compound & space group & method & result \\
\hline
C$_{10}$H$_9$Cl$_2$NO$_3$ & #2 & r2SCAN+rVV10 & electron density of states mass 7.4 m_e; effective density of conduction states at 300 K 5.1e+20 per cm³; distance to the next conduction band 0.04 eV; hole mass 10 m_e; hole density of states mass 11 m_e; effective density of valence states at 300 K 8.6e+20 per cm³ \\
La$_4$PdS$_7$ & #12 & r²SCAN & nearest neighbours (Pd–S) 2.35 Å; nearest neighbours (La–S) 2.75 Å \\
AgZn2Ga3 & Fddd & r²SCAN & mean Bader charge (Ag) -0.31 e; mean Bader charge (Zn) 0.12 e; mean Bader charge (Ga) 0.02 e \\
Y$_{12}$Ni$_5$Al & #71 & r²SCAN & energy of formation -0.28 eV/atom \\